According to HISS, a Si vacancy with added 2 H near the interface of Si2N2O on Si(001) (3.5 Å into the Si from interface 1) (remark: one site in one model; includes a wider rearrangement of the stack; an unsure charge correction; a broken-symmetry spin state; the same calculation in HSE06 missed its lab check) has a transition level above valence band of Si (+1/0) of 1.22 eV.

At the rev-vdW-DF2 level, cyclo[CCHCHCHCH] adsorbed on Al-terminated RuAl(100) precovered with 3.7 I per nm² (1.07 nm² cell) shows a net Bader charge on the adsorbate of -1.49 e, a work function change on adsorption of 0.10 eV and a highest harmonic wavenumber of the adsorbate of 3114 cm-1.

According to HSE06 hybrid DFT, Nb on Zr's site next to a vacancy of O in monoclinic ZrO2 (space group P21/c) (charge 0, spin 1/2, on the O site with 4 Zr at a mean 2.21 Å, about C1 symmetry, nucleus: Zr with 6 O at 2.03 to 2.31 Å, 3.35 Å from the atom with the most spin) (remark: not checked against measurements) has a quadrupole coupling eQVzz/h of ⁹¹Zr of -29.0 MHz and a field-gradient asymmetry η of 0.80.

According to LAK on r²SCAN geometries, an O atom (neighbours In at 2.11 Å (which has 5 O), In at 2.21 Å (6 O), In at 2.36 Å (6 O), In at 2.45 Å (4 O); 3.62 Å from the defect) at an O vacancy holding one H (charge -1; as H on metal; the missing O was bonded to 1 In and 2 Ga; nearest metals Ga at 1.6 Å, In at 1.7 Å, Ga at 2.1 Å, In at 3.5 Å and In at 3.6 Å) in amorphous 4:1:1 indium-gallium-zinc oxide (remark: such values missed their lab check; a learned potential made the glass; it may ionize in a larger cell; metals trap two of the electrons, and in HSE06 such forms are almost never as stable as charge +1) has a quadrupole coupling C_Q of ¹⁷O of -1.59 MHz and a field-gradient asymmetry η of 0.58.

According to RPBE ΔSCF on r²SCAN+rVV10 geometries, an O atom (bonded to 3 Pd of the surface) of adsorbed atomic O on bare Pd(111) slab (coverage 0.95 per nm²) has a core-level O 1s binding energy (from the Fermi level, calibrated to one measured line) of 529.59 eV.

According to r²SCAN+rVV10//rev-vdW-DF2, surface decomposition of CH3CHCH2* to CH2CHCH2* + H* on the Al termination of NiAl(100) (remark: the same calculation in rev-vdW-DF2 missed its lab check) has an activation barrier from the adsorbed reactant of 0.95 eV and an energy of the transition state relative to the gas-phase reactant of -0.86 eV.

According to HSE06 ΔSCF on r²SCAN geometries, substitutional Li on the Be site adjacent to a H interstitial in α-BeO (charge 0, atom: Li with 1 H at 1.68 Å, 4 O at 1.73 to 1.87 Å and 3 Be at 2.16 to 2.19 Å, part of the defect) (remark: such values missed their lab check, which had only other elements) has a core-level Li 1s binding-energy shift (relative to Li on Be's site at charge -1) of 1.26 eV.

At the rev-vdW-DF2 level, the band of the Hf-O stretch of O bonded to Hf and Mo (mixed with the antisymmetric Hf-O stretch of O bonded to three Hf and Mo; the higher in wavenumber of 2 such; 2 modes per cell) at the reacting site after the step O-H* + O-MoO2Cl* → (O)2MoO2* + HCl (earlier: MoO2Cl2 binds at O-H and loses Cl as HCl) on hydroxylated m-HfO2(-111) with 2.3 terminal and 2.3 bridging OH groups per nm² (1.3 nm² cell) (remark: not checked against measurements; other bonds also changed, which the equation doesn't show; the product may have lower forms; less sure, as it couples to atoms that were held) shows an infrared intensity (per cell, field normal to the surface) of 16 km/mol.

According to harmonic transition-state theory on optB88-vdW//rev-vdW-DF2, the reaction HBr* → Br* + H* on Mo(321) precovered with 7.2 Br per nm² (1.11 nm² cell) (remark: the same calculation in rev-vdW-DF2 missed its lab check on clean surfaces' barriers; the saddle is mainly another motion than the bond's breaking) has a log10 of the forward rate constant in s⁻¹ (200 °C) of 11.8, a log10 of the forward rate constant in s⁻¹ (300 °C) of 12.0, a log10 of the forward rate constant in s⁻¹ (400 °C) of 12.2 and a log10 of the backward rate constant in s⁻¹ (300 °C, per site at unit coverages) of -5.3.

At the ωB97M-V/SMD//B3LYP-D4 level, Si–N bond cleavage in SiF3-NHCH3 (a cluster model of SiCN) by F⁻ in aqueous solution (3 further explicit waters, etchant at 1 mol/L, associative path) (remark: this method missed its lab check; ωB97M-V's Si-N barriers are far below those from measured etch rates) shows a gas-phase electronic part of the Gibbs energy barrier at 25 °C of 19.8 kJ/mol, a continuum solvation part of the Gibbs energy barrier at 25 °C of 37.5 kJ/mol, a zero-point part of the Gibbs energy barrier at 25 °C of -8.9 kJ/mol, a thermal enthalpy part of the Gibbs energy barrier at 25 °C of 2.4 kJ/mol and an entropic (-TΔS) part of the Gibbs energy barrier at 25 °C of -7.1 kJ/mol.

According to r2SCAN meta-GGA, an O atom (neighbours Ga at 1.83 Å (which has 3 O), Ga at 1.88 Å (5 O), Zn at 2.01 Å (4 O); 2.88 Å from the defect) at an O vacancy holding one H (charge 0; as H on metal; the missing O was bonded to 3 Ga; nearest metals Ga at 1.7 Å, Ga at 1.9 Å, Ga at 2.3 Å, Zn at 3.4 Å and Zn at 3.7 Å) in non-crystalline Ga-Zn oxide of metal composition Ga:Zn = 1:2 (remark: not checked against measurements; a learned potential made the glass; it may ionize in a larger cell; this form is never the stable one in HSE06) has an isotropic ¹⁷O hyperfine coupling of -91.0 MHz, a principal ¹⁷O hyperfine value (smallest in size) of -83.0 MHz, a principal ¹⁷O hyperfine value (middle in size) of -84.0 MHz and a principal ¹⁷O hyperfine value (largest in size) of -105 MHz.

At the HISS level, a vacant O site with F introduced at the defect near the boundary between Si4O5N2 and (001)-oriented Si (0.6 Å into the Si from interface 2) (remark: one site in one model; a nearby site is lower; a lower state of another sort isn't counted; not checked against measurements) shows a binding energy (positive if bound) relative to a free F atom (charge 0 before and after) of 4.31 eV, a binding energy (positive if bound) relative to a free F atom (Fermi level at the VBM of Si) of 4.96 eV, a binding energy (positive if bound) relative to a free F atom (Fermi level at mid-gap of Si) of 4.31 eV and a binding energy (positive if bound) relative to a free F atom (Fermi level at the CBM of Si) of 4.47 eV.

At the LAK on r²SCAN geometries level, a Zn atom (bonded to 5 O and 1 H; to 6 O without the defect; 1.98 Å from the defect) at interstitial H (charge -1; as H on metal; nearest metals In at 1.8 Å, Zn at 2.0 Å, Ga at 2.7 Å, In at 2.8 Å and Zn at 2.9 Å) in amorphous 3:1:2 indium-gallium-zinc oxide (remark: such values missed their lab check; a learned potential made the glass; usually not the lowest form at this charge; includes a lasting rearrangement of the glass) shows a quadrupole coupling C_Q of ⁶⁷Zn of 15.2 MHz.

At the r²SCAN+rVV10 with PBEsol's Born charges and ε∞ level, perovskite BaTiO3 with 4 Na for Ba and 4 Ta for Ti in 8 formula units (one quasi-random cell, stress-free, space group Cc, pseudocubic axes a ≤ b ≤ c, single domain at 0 K and fixed strain) (remark: this method missed its lab check; seems to include a switch that may be irreversible; the cell is polar, so this may be a frozen ferroelectric's response; its force constants are noisier than usual) shows a polarization induced by 1 MV/cm (along a, in the softer sense) of 11.95 μC/cm² and an energy density stored at 1 MV/cm (along a, in the softer sense) of 5.51 J/cm³.

According to LAK with a full core hole on r²SCAN geometries, an O atom (neighbours Ga at 1.81 Å (which has 4 O), Zn at 1.91 Å (4 O), Zn at 2.01 Å (4 O)) in non-crystalline Ga-Zn oxide of metal composition Ga:Zn = 1:5 (defect-free, quenched sample 2, 1 eV broadening, energy scale calibrated to ZnO's measured peak) (remark: not checked against measurements; a learned potential made the glass) has a peak cross-section of the O K-edge absorption (1st of 2 peaks) of 1.14 Mb and a peak cross-section of the O K-edge absorption (2nd of 2 peaks) of 0.37 Mb.

At the PBEsol on HSE06 geometries level, substitutional In in C (space group Fd-3m) (charge +1, spin 1, about C3v symmetry, nucleus: C with 4 C at 1.52 to 1.55 Å, 2.28 Å from the atom with the most spin, mean of 6 alike) shows an isotropic ¹³C hyperfine coupling a of 8.96 MHz, an axial ¹³C hyperfine coupling b (A∥ = a + 2b) of 2.53 MHz and a net spin on the atom (in its Voronoi cell) of 0.037 electrons.